DFT results

GGA-PBEsol predicts that Lu2AlNbO7 (Cm) (remark: doubtful) has an electron effective mass of 2.69 m_e. LDA predicts that intermetallic In₂Pb (Fm3̄m) has a mean Fermi velocity of 7.789 10⁵ m/s, an elastic constant C11 of 39.73 GPa, an elastic constant C12 of 41.44 GPa and an elastic constant C44 of -0.01 GPa. MS-B86bl predicts that Ba₃ZnN₂O (P4/mmm) (remark: doubtful) has a hole mass (harmonic mean over directions) of 0.683 m_e. r2SCAN+rVV10 gives intermetallic TiTaFeNi (F4̄3m) (remark: doubtful) a density of states within about 0.2 eV of the Fermi level of 0.882 states/eV per atom, a mean Fermi velocity of 3.275 10⁵ m/s, a spin polarisation near the Fermi level of -6.03 % and a largest spin moment on one atom of 1.612 μB. optB88-vdW gives BaSrMnVO₆ (F4̄3m) a density of states within about 0.2 eV of the Fermi level of 0.222 states/eV per atom, a spin polarisation near the Fermi level of -63.08 % and a largest spin moment on one atom of 2.168 μB. GW (G0W0@HSE06) predicts that calcium bismuth oxide (Ca₅Bi₂O₂) (P4/mmm) has a theoretical smallest direct gap of 1.966 eV and a median energy of the optical transitions of 5.207 eV. r²SCAN gives Cu3BiO4 (I-42m) a volume of 11.7 Å³/atom. LDA gives Sr₂Ti₂As₂OF₂ (I4/mmm) a density of states within about 0.2 eV of the Fermi level of 0.431 states/eV per atom. r²SCAN gives Ti₂MnRh₂CuGa₂ (P4̄m2) a bulk modulus of 196 GPa. GGA-PBEsol predicts that intermetallic CoAu₅ (P4/mmm) (biaxially strained by +1.5% in the (001) plane, cell otherwise fixed) has a magnetic moment of 0.30 μB/atom. MACE-MPA-0 (machine-learned potential) gives erbium dialuminide (Fd3̄m) a volume of 20.0 Å³/atom. LAK gives Ti2PtNiSi2 (R3m) a volume of 15.9 Å³/atom. MACE-MPA-0 (machine-learned potential) predicts that ZrRuCoGa (P42/mmc) has an energy relative to the F-43m order of 9.636 meV/atom. PET-OMAD-S (machine-learned potential) predicts that bismuth (Pnma) (P21/m starting geometry) has an energy relative to the Pnma structure of 0.00 meV/atom. HSE06 predicts that NaLiGeTeO6 (R3) (on the lattice of NaLiTiTeO6) has a theoretical smallest direct gap of 4.995 eV and a median energy of the optical transitions of 11.72 eV. HSE06+D3(BJ) gives C₁₄H₈Se₂ (P2₁/c) (in the unit cell of C₁₄H₈S₂) a theoretical smallest direct gap of 3.034 eV, a shear modulus (Hill average) of 6.52 GPa, a Young's modulus (Hill average) of 17.21 GPa and a Poisson's ratio (Hill average) of 0.319. r²SCAN predicts that Cs₃Rb₂AuSbP (R3m) has an electron effective mass of 0.24 m_e. MS1 gives intermetallic Ba₂PtPdPb₄ (Amm2) (remark: doubtful: it includes the strain energy of another functional's geometry) a formation energy of -0.63 eV/atom. GFN1-xTB (tight binding) gives SC16 gallium arsenide (Pa3̄) (uniaxially strained by -4.5% along [111]) an energy relative to the unstrained cell of 12.06 meV/atom and a uniaxial stress, positive in tension of -3.872 GPa. GGA-PBEsol predicts that potassium hexafluorobromate (R3̄m) has a shear modulus (Hill average) of 6.82 GPa, a Young's modulus (Hill average) of 18.08 GPa, an elastic constant C11 of 26.46 GPa, an elastic constant C12 of 15.78 GPa and an elastic constant C13 of 8.87 GPa. r2SCAN0 gives intermetallic K₂CdSn (Cmcm) a theoretical smallest direct gap of 1.348 eV. GGA-PBEsol predicts that ScCoC (P42/mmc) (spins alternating (100) planes) has a density of states within about 0.4 eV of the Fermi level of 0.639 states/eV per atom and an energy relative to the ferromagnetic start of 1.76 meV per Co atom. HSE06 predicts that Pd₃SnSSe₄ (P3m1) (remark: doubtful: it includes the strain energy of another functional's geometry) has a formation energy of -0.26 eV/atom. PET-OMat-S (machine-learned potential) gives barium niobium boride (BaNbB₄) (P6/mmm) a formation energy of -0.24 eV/atom. GGA-PBEsol predicts that intermetallic Ni₂Cu₄In₇Sn (Pm) has a formation energy of -0.01 eV/atom. HSE06 predicts that CrCo2Sn (Fm-3m) has a density of states within about 0.2 eV of the Fermi level of 0.501 states/eV per atom, a spin polarisation near the Fermi level of -35.44 % and a largest spin moment on one atom of 2.789 μB. optB88-vdW predicts that 6H-silicon carbide has an electron effective mass of 0.53 m_e. As measured, it has an electron mass of 0.61 m_e (6H). LDA predicts that intermetallic Lu₂InGa (P4/mmm) (remark: doubtful: it includes the strain energy of another functional's geometry) has a formation energy of -0.52 eV/atom. r2SCAN+rVV10 predicts that C₆H₆Cl₆FeO₉Ru₂ (P1̄) (at 0.5 gigapascals) has a largest spin moment on one atom of 3.498 μB. r²SCAN predicts that CaPbAg₄Ge₂S₈ (P222) has a formation energy of -0.61 eV/atom. LDA gives Hf3S4Te2 (P-3m1) a density of states within about 0.2 eV of the Fermi level of 0.253 states/eV per atom. GGA-PBEsol predicts that Mg2ScMoO6 (C2/m) has a formation energy of -2.64 eV/atom.